RPBE predicts that the (001) surface of PdNi$_{3}$ [P4/nmm] (remark: on (001), next to Pd) has a RPBE energy barrier for dissociative chemisorption of H$_{2}$(g) of 0.30 eV, a RPBE energy of the H$_{2}$ dissociation transition state relative to the gas-phase molecule and clean surface of 0.30 eV and a RPBE dissociative adsorption energy of H$_{2}$ (adjacent fragments) of -0.29 eV.

RPBE predicts that the (001) surface of Al$_{6}$Ga$_{11}$ZnNi$_{18}$ [Pm] (remark: on the Ni6ZnGa5 side of (001), next to Ni) has a RPBE energy barrier for dissociative chemisorption of H$_{2}$(g) of 0.37 eV and a RPBE energy of the H$_{2}$ dissociation transition state relative to the gas-phase molecule and clean surface of 0.37 eV.

RPBE gives the (101) surface of Ga$_{2}$Pt$_{3}$Si$_{4}$ [Imm2] (remark: on the Ga2Si side of (101), next to Pt and Si) a RPBE energy barrier for dissociative chemisorption of H$_{2}$(g) of 0.92 eV, a RPBE energy of the H$_{2}$ dissociation transition state relative to the gas-phase molecule and clean surface of 0.92 eV and a RPBE dissociative adsorption energy of H$_{2}$ (adjacent fragments) of -0.06 eV.

RPBE gives the (100) surface of Cu3Cd2Ga [P4132] (remark: on (100), next to Cu) a RPBE energy barrier for dissociative chemisorption of H$_{2}$(g) of 0.78 eV and a RPBE energy of the H$_{2}$ dissociation transition state relative to the gas-phase molecule and clean surface of 0.78 eV.

RPBE predicts that the (001) surface of Pt10Au3Zn3 [C2/m] (remark: on (001), nearest to Pt) has a RPBE energy barrier for dissociative chemisorption of H$_{2}$(g) of 0.17 eV and a RPBE dissociative adsorption energy of H$_{2}$ (adjacent fragments) of -0.11 eV.

RPBE predicts that the (0001) surface of Rh2PtSn [R-3m] (remark: on (0001), nearest to Pt) has a RPBE energy barrier for dissociative chemisorption of H$_{2}$(g) of 0.23 eV and a RPBE energy of the H$_{2}$ dissociation transition state relative to the gas-phase molecule and clean surface of 0.23 eV.

RPBE predicts that the (130) surface of TaHf$_{6}$ScGe$_{16}$ [C2] (remark: on the HfTaGe6 side of (130), next to Ta) has a RPBE energy barrier for dissociative chemisorption of H$_{2}$(g) of 0.03 eV, a DFT-RPBE H$_{2}$ dissociation barrier relative to the adsorbed molecule of 0.34 eV and a RPBE energy of the H$_{2}$ dissociation transition state relative to the gas-phase molecule and clean surface of 0.03 eV.